* CF on the (0001) surface of ruthenium precovered with 3.9 CN species per nm², A = 1.02 nm²: rev-vdW-DF2 nearest-neighbour C_ads–Ru_surf distance 2.01 angstrom, C–F bond length in the adsorbate 1.32 angstrom